First-principles data

yttrium-doped wurtzite Al0.67Sc0.33N (16.7% of cation sites), (0001) film at +1% biaxial strain, one quasi-random Al24Sc16Y8N48 cell | r2SCAN+rVV10 | average internal cell parameter u, in units of c: 0.4167